Calculated properties

tetragonal Ga5Co2Ti (I4/mmm, no. 139) by r2SCAN -> magnetic ordering (Curie) temperature 22 K, magnetic transition temperature (MFA) 24 K, θ_CW 24 K, magnon bandwidth W 82 meV, stiffness constant D in the magnon dispersion E = Dq² 414 meV Å², magnetic exchange stiffness (A_ex) 1.1 pJ/m
orthorhombic PtAg3F8 (C222, no. 21) by r2SCAN -> magnetic ordering (Curie) temperature 22 K
trigonal IrFeYO6 (P-31c, no. 163) by r2SCAN -> magnetic ordering (Curie) temperature 191 K, magnetic transition temperature (MFA) 301 K, θ_CW -382 K, magnon bandwidth W 49 meV, stiffness constant D in the magnon dispersion E = Dq² 243 meV Å², magnetic exchange stiffness (A_ex) 1.9 pJ/m
cubic VPbO3 (Pm-3m, no. 221) by r2SCAN -> magnetic ordering (Curie) temperature 328 K
rhombohedral HfCr2MnS6 (R3, no. 146) by r2SCAN -> magnetic ordering (Curie) temperature 105 K, magnetic transition temperature (MFA) 171 K, θ_CW -107 K, magnon bandwidth W 40 meV, stiffness constant D in the magnon dispersion E = Dq² 457 meV Å², magnetic exchange stiffness (A_ex) 0.98 pJ/m
cubic FeZnBa2O6 (Fm-3m, no. 225) by r2SCAN -> magnetic ordering (Curie) temperature 109 K, magnetic transition temperature (MFA) 117 K, θ_CW 117 K, magnon bandwidth W 17 meV
monoclinic PtAg3Cl2F6 (C2/m, no. 12) by r2SCAN -> magnetic ordering (Curie) temperature 7.0 K, magnetic transition temperature (MFA) 24 K, θ_CW 8.5 K
tetragonal Cu5ZrY4 (P4/mmm, no. 123) by r2SCAN -> magnetic ordering (Curie) temperature 73 K
tetragonal VFeMgO4 (P41, no. 76) by r2SCAN -> magnetic ordering (Curie) temperature 258 K, magnetic transition temperature (MFA) 414 K, stiffness constant D in the magnon dispersion E = Dq² 202 meV Å², magnetic exchange stiffness (A_ex) 3.2 pJ/m
tetragonal MnCuSr2O3S (P4/nmm, no. 129) by r2SCAN -> magnetic ordering (Curie) temperature 69 K, magnetic transition temperature (MFA) 120 K, θ_CW 120 K, magnon bandwidth W 34 meV, stiffness constant D in the magnon dispersion E = Dq² 28 meV Å², magnetic exchange stiffness (A_ex) 0.39 pJ/m
Sc6MnP2 (P-62m) by r2SCAN -> magnetic ordering (Curie) temperature 632 K, magnetic transition temperature (MFA) 806 K, θ_CW 806 K, magnon bandwidth W 216 meV, stiffness constant D in the magnon dispersion E = Dq² 1920 meV Å², magnetic exchange stiffness (A_ex) 6.6 pJ/m
monoclinic SnZnY2 (P21/m, no. 11) by r2SCAN -> magnetic ordering (Curie) temperature 77 K, magnetic transition temperature (MFA) 103 K, θ_CW 103 K
La10Ge3Te3 (P-62m) by r2SCAN -> magnetic ordering (Curie) temperature 80 K, magnetic transition temperature (MFA) 272 K, θ_CW 272 K, magnon bandwidth W 348 meV
EuHfSi2O7 (C2) by r2SCAN+U -> magnetic ordering (Curie) temperature 0.48 K, magnetic transition temperature (MFA) 0.61 K, θ_CW 0.61 K, magnon bandwidth W 0.064 meV, stiffness constant D in the magnon dispersion E = Dq² 0.25 meV Å², magnetic exchange stiffness (A_ex) 0.01 pJ/m
AlCrSe3 (Pnma) by r2SCAN -> magnetic ordering (Curie) temperature 45 K, stiffness constant D in the magnon dispersion E = Dq² 20 meV Å², magnetic exchange stiffness (A_ex) 0.20 pJ/m
orthorhombic InNi9Y2 (Cmmm, no. 65) by r2SCAN -> magnetic ordering (Curie) temperature 100 K
Ni21B6Sb2 (Fm-3m) by r2SCAN -> magnetic ordering (Curie) temperature 85 K, magnetic transition temperature (MFA) 103 K, θ_CW 103 K, stiffness constant D in the magnon dispersion E = Dq² 406 meV Å², magnetic exchange stiffness (A_ex) 0.76 pJ/m
KLiIrBr6 (P-31c) by r2SCAN -> magnetic ordering (Curie) temperature 46 K, magnetic transition temperature (MFA) 64 K, θ_CW 64 K, magnon bandwidth W 50 meV, stiffness constant D in the magnon dispersion E = Dq² 219 meV Å², magnetic exchange stiffness (A_ex) 0.32 pJ/m
cubic InMnNb6 (Pm-3, no. 200) by r2SCAN -> magnetic ordering (Curie) temperature 760 K, magnetic transition temperature (MFA) 869 K, θ_CW 869 K, magnon bandwidth W 181 meV
tetragonal Ti5SiB2 (I4/mcm, no. 140) by r2SCAN -> magnetic ordering (Curie) temperature 282 K, magnetic transition temperature (MFA) 448 K, θ_CW 401 K, stiffness constant D in the magnon dispersion E = Dq² 265 meV Å², magnetic exchange stiffness (A_ex) 4.1 pJ/m
Sr2YPtO6 (Fm-3m) by r2SCAN -> magnetic ordering (Curie) temperature 100 K, magnetic transition temperature (MFA) 170 K, θ_CW 170 K, magnon bandwidth W 142 meV
orthorhombic Bi2Sn2La5 (Cmce, no. 64) by r2SCAN -> magnetic ordering (Curie) temperature 82 K, magnetic transition temperature (MFA) 99 K, θ_CW 99 K, magnon bandwidth W 77 meV
hexagonal Ti5Sb3 (P63/mcm, no. 193) by r2SCAN -> magnetic ordering (Curie) temperature 74 K, magnetic transition temperature (MFA) 102 K, θ_CW 102 K, stiffness constant D in the magnon dispersion E = Dq² 303 meV Å², magnetic exchange stiffness (A_ex) 1.4 pJ/m
cubic Al10Cr (Fd-3m, no. 227) by r2SCAN -> magnetic ordering (Curie) temperature 145 K, magnetic transition temperature (MFA) 216 K, θ_CW 216 K, magnon bandwidth W 160 meV
monoclinic CrInScCl6 (C2, no. 5) by r2SCAN+U+rVV10 -> magnetic ordering (Curie) temperature 2.4 K, magnetic transition temperature (MFA) 3.5 K, magnon bandwidth W 0.93 meV, stiffness constant D in the magnon dispersion E = Dq² 2.7 meV Å², magnetic exchange stiffness (A_ex) 0.02 pJ/m
tetragonal Y4GeAs2 (I-42d, no. 122) by r2SCAN -> magnetic ordering (Curie) temperature 304 K, magnetic transition temperature (MFA) 402 K, θ_CW 402 K
monoclinic GaAuNi4 (C2/m, no. 12) by r2SCAN -> magnetic ordering (Curie) temperature 135 K, stiffness constant D in the magnon dispersion E = Dq² 512 meV Å², magnetic exchange stiffness (A_ex) 4.5 pJ/m
rhombohedral Ir2K3O6 (R-3, no. 148) by r2SCAN -> magnetic ordering (Curie) temperature 39 K, magnetic transition temperature (MFA) 220 K, θ_CW -259 K, magnon bandwidth W 93 meV
Hf6FeGe2 (P-62m) by r2SCAN -> magnetic ordering (Curie) temperature 193 K, stiffness constant D in the magnon dispersion E = Dq² 239 meV Å², magnetic exchange stiffness (A_ex) 1.5 pJ/m
orthorhombic AlFeTi (Pnma, no. 62) by r2SCAN -> magnetic ordering (Curie) temperature 466 K
monoclinic CsK2C2O6 (C2/m, no. 12) by r2SCAN -> magnetic ordering (Curie) temperature 23 K, magnetic transition temperature (MFA) 146 K, θ_CW 146 K, magnon bandwidth W 672 meV, stiffness constant D in the magnon dispersion E = Dq² 108 meV Å², magnetic exchange stiffness (A_ex) 0.21 pJ/m
tetragonal FeCa2O4 (I4/mmm, no. 139) by r2SCAN -> magnetic ordering (Curie) temperature 293 K, magnetic transition temperature (MFA) 998 K, θ_CW 998 K